Q: What does PET-OMat-S (machine-learned potential) give for Y4TeSe2 (R-3m, No. 166)?
A: The bulk elastic modulus is 62 GPa.

Q: What does PET-OMat-S (machine-learned potential) give for PuAl4 (Imma) (remark: not the ground state)?
A: The lowest q = 0 optical phonon frequency ν_opt (minus sign if imaginary) is 81.69 cm-1.

Task: estimate the vdW-DF-cx result for V3AgS6 (R-3, No. 148).
Answer: DOS near E_F (about ±0.2 eV) 0.556 states/eV per atom

Q: What does BEEF-vdW give for the Co4ZnAl5 (110) surface (P4/mmm, No. 123) (8.0 Å thick) (remark: doubtful: it includes the strain energy of another functional's geometry)?
A: The γ_surf is 1.80 J/m².

Task: estimate the HISS result for a substitutional Mn impurity at the Mg site in trirutile-type MgTa2O6 (1 in every 4 substituted) (remark: doubtful: differences from other cells or methods may come from unequal k-meshes, smearings or other settings).
Answer: largest on-site spin moment 4.402 μB

Task: estimate the optB88-vdW result for Nb9Pd26Ge (I4/mmm, No. 139).
Answer: DOS near E_F (about ±0.4 eV) 0.520 states/eV per atom

Q: What does DFT (PBEsol) give for the CaPtAl (010) surface (Pbcm, No. 57) (3.8 Å thick) (remark: doubtful)?
A: The WF is 3.35 eV.

Q: What does r²SCAN+SOC give for Zr2TiN (Immm, No. 71)?
A: The E_f is -1.05 eV atom⁻¹.

Q: What does BLYP give for the MgPd2Ga (110) surface (Fm-3m, No. 225) (6.5 Å thick)?
A: The WF is 3.71 eV.

Q: What does HSE06+D3 give for an atomically thin sheet of 4H-AgI (N = 3 layers)?
A: The ionisation energy is 6.36 eV.

Q: What does MS1 give for a substitutional Se impurity at the O site (3-fold site) in K2Li2RhO4 (C2/m, No. 12) (1 in every 16 substituted)?
A: The net μ_spin per cell is 4 μB and the largest on-site spin moment is 0.652 μB.

Task: estimate the vdW-DF2 result for the Cd4ZnSTe4 (11-20) surface (R3m, No. 160) (6.6 Å thick).
Answer: ionisation energy 5.63 eV

Q: What does PBEsol+D3 give for a neutral Se vacancy (next to 4 Zn) in Cd2Zn3S3Se2 (Imm2) (30-atom cell, from the pure elements) (remark: doubtful: it includes the strain energy of another functional's geometry)?
A: The defect formation enthalpy ΔH_f is 4.14 eV.

Task: estimate the DFT (PBEsol) result for a substitutional Li impurity at the Al site in WAl12 (Im-3, No. 204) (1 in every 48 substituted).
Answer: substitution energy E_sub 0.48 eV

Q: What does DFT (PBEsol) give for the V4Ru4Ni5 (100) surface (I4/m, No. 87) (9.2 Å thick)?
A: The WF is 4.34 eV.

Task: estimate the r2SCAN meta-GGA result for a substitutional Sb impurity at the Ti site in pseudobrookite MgTi2O5 (1 in every 12 substituted).
Answer: substitution energy E_sub 6.74 eV